Simulation summary

According to HSE, H interstitial migration in rhombohedral perovskite lanthanum aluminate (path: the lowest for long-range travel within one plane, charge -1) (remark: rough, as the host's stress is far from linear; a rival form or path lies close; not checked against measurements) has a lowest eigenvalue of the saddle-point elastic dipole tensor relative to the orientation-averaged ground state (positive for lattice expansion) of -4.7 eV, a ΔP2 (ΔP1 ≤ ΔP2 ≤ ΔP3), principal values of the saddle-point elastic dipole minus the orientation-averaged ground-state dipole, positive = expansive of 4.8 eV and a largest principal value of the saddle-point elastic dipole tensor relative to the orientationally averaged ground-state dipole tensor (positive for lattice expansion) of 22.4 eV.

According to B2GP-PLYP-D3(BJ)//ωB97X-D3(BJ), the gas-phase ion-pair formation e⁻ + SnMe(OH)2 → Sn(OH)2⁻ + CH3⁺ + e⁻ (remark: not checked against measurements) has a thermodynamic threshold energy at 0 K of 9.97 eV.

At the r2SCAN + spin-orbit coupling level, NiAs-type CuSn (remark: not checked against measurements) shows a spin-summed Fermi surface area of 33.0 Å⁻², a Fermi velocity averaged over the Fermi surface of 12.7 ×10⁵ m/s and a g(EF), electronic density of states per atom at the Fermi level of 0.310 states/(eV atom).

At the optB88-vdW//rev-vdW-DF2 level, the CH3I* → CH3* + I* step on the Si-terminated RhSi(011) slab (MnP prototype, axes b < a < c) (remark: the same calculation in rev-vdW-DF2 missed its lab check) shows a reaction barrier measured from the adsorbed reactant of 0.54 eV and an apparent activation energy relative to the gas-phase reactant of -0.17 eV.

According to B2GP-PLYP-D3(BJ)//ωB97X-D3(BJ), the gas-phase dissociative ionization e⁻ + ZnMe2(NHMe2) → ZnMe(NHMe2)⁺ + CH3 + 2 e⁻ (remark: not checked against measurements) has a thermodynamic threshold energy at 0 K of 7.79 eV.

According to rev-vdW-DF2, layer of Cl adatoms on the Si-terminated (110) surface of Mo5Si3 (supercell area of 1.01 nm²) has an electron work function at a surface coverage of 1.0 nm⁻² of 4.98 eV, an average QTAIM (Bader) charge per adsorbate at 1.0 nm⁻² of -0.55 e, an electron work function at a surface coverage of 2.0 nm⁻² of 5.03 eV, an average QTAIM (Bader) charge per adsorbate at 2.0 nm⁻² of -0.54 e, an electron work function at a surface coverage of 3.0 nm⁻² of 5.06 eV and an average QTAIM (Bader) charge per adsorbate at 3.0 nm⁻² of -0.54 e.

According to scalar-relativistic LDA, a free pair of neutral phosphorus and selenium atoms (collision: head-on, energy: CM frame, electronic state: lowest found) (remark: not checked against measurements) has a r_min at 1 eV of 1.569 angstrom, a r_min at 3 eV of 1.522 angstrom, a r_min at 10 eV of 1.408 angstrom, a r_min at 30 eV of 1.232 angstrom, a r_min at 100 eV of 0.967 angstrom and a r_min at 300 eV of 0.720 angstrom.

According to r²SCAN, a Si dangling bond (backed by three C) near the interface of SiO2 on 4H-SiC(11-20) (0.8 Å into the 4H-SiC from interface 2) (remark: one site in one model; the same calculation in HSE06 failed its lab check) has an effective electron correlation energy, U_eff, of the defect in charge state 0 of 1.34 eV.

At the rev-vdW-DF2 level, loss of one I atom from adsorbed SiH3I to the surface, forming SiH3* and I*, on Si-terminated NbSi2(10-12) (remark: it probably has a faster way to split) shows a dTS(Si-I), breaking bond of 2.69 angstrom, a rigid-slab imaginary frequency at the first-order saddle point, given as a positive number of 112 cm-1, a q_Bader(ads) at the TS of -0.11 e and an E_ZPE(TS) − E_ZPE(IS) of -0.02 eV.

At the ωB97M-V/SMD//B3LYP-D4 level, the aqueous cleavage of the Ti-N bond of Ti(OOH)(OH)2-NHTi(OH)3 (a cluster model of titanium nitride in peroxide) by OH⁻ (3 further explicit waters, etchant at 1 mol/L, hydrolysis) (remark: this method missed its lab check; the change with temperature is unreliable; the metal has fewer neighbors than in many solids, so may react far more easily than its film; the metal may hold too few waters; ωB97M-V's barriers on metals are below measured ones; forms with a further bridge, which can be much lower, were left out) shows a ΔG‡(80 °C, largest rise from reactants or any earlier minimum) of 12.2 kJ/mol and a decadic logarithm of the Eyring–Polanyi rate per bond in s⁻¹ at 80 °C with etchant at 1 mol dm⁻³ of 11.1.

According to HSE06 on r2SCAN geometries, a Zn atom (neighbours O at 1.91, 1.92 and 2.01 Å; H at 1.77 Å; nearest metal Zn at 3.13 Å; 1.77 Å from the defect) at an O vacancy holding two H (charge +1; as two H on metals; the missing O was bonded to 1 Ga and 2 Zn; nearest metals Zn at 1.8 Å, Ga at 2.2 Å, Zn at 2.5 Å, Zn at 3.3 Å and Ga at 3.7 Å) in reduced-density amorphous InGaZnO4 (ρ = 5.53 g cm⁻³) (remark: a learned potential made the glass; the structure isn't a minimum in HSE06; this form is never the stable one in HSE06) has a s contribution to the local spin moment in the PAW sphere of -0.009 electrons, a np↑ − np↓ within the atomic PAW sphere of 0.015 electrons and a d-orbital spin population in the atom's PAW sphere of 0.045 electrons.

At the B3LYP-D4/C-PCM with no outer waters level, [Si(H2SiO4)(H3SiO4)(OH)2]⁻(aq) (tetrahedral, singlet, ligand bound by 2 O, protonated at O ×5; ligand, in any protonation state: silicate) shows a maximum harmonic frequency ω_max of 3820 cm-1.

At the HISS level, an interstitial O2 molecule in amorphous Ga2O3 (at a site beside a void where it rests at charge 0 as a triplet O2 molecule, with O bonded to no metal, and O bonded to no metal) (remark: a learned potential made the glass; not checked against measurements, and a related check on crystals missed; one site in one model) shows a (0/-2) transition level below the conduction band of 1.36 eV, a (0/-1) acceptor level below the conduction band of 1.36 eV and a (-1/-2) double acceptor level below the conduction band of 1.37 eV.

At the r2SCAN+rVV10 level, wurtzite AlN with Sr on 4.17% of the cation sites and Ge on 4.17% of the cation sites (stress-free, one quasi-random Al44Sr2Ge2N48 cell) shows an average AIM (Bader) charge of Al of 2.50 e, an average AIM (Bader) charge of Sr of 1.40 e, an average AIM (Bader) charge of Ge of 2.07 e and an average AIM (Bader) charge of N of -2.43 e.

At the r2SCAN + Boltzmann transport with a constant mean free path level, YRh2Ge2 (#139) (r²SCAN geometry) (remark: not checked against measurements) shows an orbital MR (B ⊥ I, Bλ = 100 T nm, three-axis average) of 0.78 %, an orbital MR (B ⊥ I, Bλ = 1000 T nm, three-axis average) of 22 %, an orbital Δρ/ρ (B ∥ I, three-axis average, Bℓ = 100 T nm) of 0.29 % and an orbital Δρ/ρ (B ∥ I, three-axis average, Bℓ = 1000 T nm) of 11 %.

At the optB88-vdW//rev-vdW-DF2 level, the splitting of surface-bound CH2CHCH2 into surface-bound CH2CHCH and H on the Co/Si-terminated (100) face of CoSi already carrying 13.7 adsorbed silicon atoms per square nanometer (supercell area of 1.17 nm²) (remark: the same calculation in rev-vdW-DF2 missed its lab check on clean surfaces' barriers; the surface itself rearranges; the layer rearranges into a higher form than its reference, and a lower one may exist; the barrier may be far too high, as the path may not begin at the reactant's lowest pose) shows a reaction barrier measured from the adsorbed reactant of 1.90 eV.